Calculated properties

r2SCAN meta-GGA run on Ta3NbRu2 (Cmmm) finished: elastic constant C11 = 381 GPa, elastic constant C12 = 199 GPa, elastic constant C13 = 160 GPa, elastic constant C22 = 373 GPa, elastic constant C23 = 155 GPa, elastic constant C33 = 422 GPa
r2SCAN+U run on Sr₂ScWO₆ (R3̄, No. 148) finished: average Bader charge of Sr = 1.63 e, average Bader charge of Sc = 2.09 e, average Bader charge of W = 2.86 e, average Bader charge of O = -1.37 e
r2SCAN meta-GGA run on CaRh₂GaGe (I4mm, No. 107) finished: 450 nm reflectance = 47 %, 550 nm reflectance = 50 %, 633 nm reflectance = 52 %, 650 nm reflectance = 52 %
r2SCAN meta-GGA run on V2CrNi (P4/mmm) finished: DOS at the Fermi level = 0.57 per eV per atom
r2SCAN shifted to the HSE06 gap + spin-orbit coupling run on Pb₂ZrF₈ (Pnma, No. 62) finished: direct-transition absorption onset at α = 1 × 10⁴ cm⁻¹ = 6.34 eV, calculated E_onset − E_g = 0.00 eV, direct-transition absorption onset at α = 10 × 10⁴ cm⁻¹ = 6.34 eV, absorption coefficient at 589 nm from direct transitions = 0.00 per μm, ideal solar conversion efficiency of a 0.5 micron thick PV cell without phonon-assisted absorption = 0.0 %
r2SCAN+rVV10 run on (H₃O)HSO₄ (P2₁/c, No. 14) finished: average Bader charge of H = 0.68 e, average Bader charge of S = 4.06 e, average Bader charge of O = -1.36 e
r2SCAN meta-GGA run on CoNiCu (P4/nmm) (remark: metallic, and in good metals electrons carry most of the heat) finished: K/μ = 2.33, longitudinal acoustic velocity = 5.84 km/s, transverse wave speed c_T = 3.05 km/s, average sound velocity = 3.41 km/s, Debye temperature (Θ_D) = 458 K, minimum lattice thermal conductivity κ_min = 1.4 W/m·K
r2SCAN+rVV10 run on AcPuSe₂ (R3̄m, No. 166) finished: m(Pu) = 5.21 μB, m(Se) = -0.03 μB
r2SCAN meta-GGA run on Ba2Au6ZnGa (R-3m) finished: ε_2 at 0.5 eV excluding the intraband (Drude) term = 50, ε_2 at 0.75 eV excluding the intraband (Drude) term = 45, ε_2 at 1 eV excluding the intraband (Drude) term = 34, ε_2 at 1.25 eV excluding the intraband (Drude) term = 27, ε_2 at 1.5 eV excluding the intraband (Drude) term = 19, ε_2 at 2 eV excluding the intraband (Drude) term = 13
r2SCAN meta-GGA run on YRhAl (Pnma, No. 62) finished: perceptual lightness L* = 77, redness (a*) = 2, CIE b* = -1, chroma (C*_ab) = 2
r2SCAN+rVV10 run on AlGeSe (R3̄m, No. 166) finished: in-plane electron effective mass m*_ab = 0.49 mₑ, c-axis electron effective mass = 0.77 mₑ
r2SCAN meta-GGA run on Th₃Al₂ (P4/mbm, No. 127) finished: partial DOS of Th 6d states at E_F per eV and Th atom = 1.20, partial DOS of Th 5f states at E_F per eV and Th atom = 0.35, partial DOS of Al 3p states at E_F per eV and Al atom = 0.55
r2SCAN meta-GGA run on NiPtZn₃ (C2/c, No. 15) finished: nearest-neighbour Ni–Zn distance = 2.57 Å, nearest-neighbour Pt–Zn distance = 2.59 Å
r2SCAN meta-GGA run on MgIn12Ga6 (R-3) finished: cell volume per atom = 24.9 Å³/atom
r2SCAN+U run on CuCrF₆ (P1̄, No. 2) finished: depth of the opposite-spin VBM below the overall VBM = 1.01 eV, CBM offset between the two spin channels = 1.54 eV
r2SCAN meta-GGA run on Y₆Zn₂Ga (Immm, No. 71) finished: partial DOS of Y 4d states at E_F per eV and Y atom = 0.89, partial DOS of Zn 3d states at E_F per eV and Zn atom = 0.015, partial DOS of Ga 4s states at E_F per eV and Ga atom = 0.029, partial DOS of Ga 4p states at E_F per eV and Ga atom = 0.28
r2SCAN+rVV10 run on FrPtP (P21/c) finished: electric field gradient V_zz at Fr = -17.5 ×10²¹ V/m², EFG asymmetry parameter η at the Fr site = 0.91, electric field gradient V_zz at P = -4.89 ×10²¹ V/m², EFG asymmetry parameter η at the P site = 0.25
r2SCAN meta-GGA run on CaYMgAg (P4mm) finished: partial DOS of Ca 3d states at E_F per eV and Ca atom = 0.62, partial DOS of Y 4d states at E_F per eV and Y atom = 0.94, partial DOS of Ag 4d states at E_F per eV and Ag atom = 0.039
r2SCAN meta-GGA run on Nb₂Au (Fmmm, No. 69) finished: mean Bader basin volume V_Bader of Nb = 16.4 Å3, mean Bader basin volume V_Bader of Au = 20.1 Å3
r2SCAN+rVV10 run on β-CuI (P6₃mc, No. 186) finished: Cu 3d PDOS per atom integrated over occupied states = 9.9, normalized first moment of the occupied Cu 3d projected density of states about the VBM = -1.86 eV, I 5p PDOS per atom integrated over occupied states = 5.4, normalized first moment of the occupied I 5p projected density of states about the VBM = -4.14 eV
r2SCAN meta-GGA run on NbCoB (Pnma, No. 62) finished: electric field gradient V_zz at Nb = -3.31 ×10²¹ V/m², EFG asymmetry parameter η at the Nb site = 0.16, magnitude of C_Q(Nb) = 25.6 MHz, position of the highest-frequency peak in the niobium NQR spectrum = 4.25 MHz, electric field gradient V_zz at Co = 1.78 ×10²¹ V/m², EFG asymmetry parameter η at the Co site = 0.16
r2SCAN meta-GGA run on TlCaRhF₆ (Imma, No. 74) finished: energy separation ΔE to the next valence band = 0.11 eV
r2SCAN meta-GGA run on Hf₂ZrNi₂ (P4/mbm, No. 127) finished: smallest nickel–nickel separation d_min = 2.58 Å, nearest-neighbour Hf–Ni distance = 2.68 Å, nearest-neighbour Zr–Ni distance = 2.89 Å
r2SCAN+rVV10 run on Rb₂SrI₂Cl₂ (I4/mmm, No. 139) finished: in-plane electron effective mass m*_ab = 0.37 mₑ, c-axis electron effective mass = 0.39 mₑ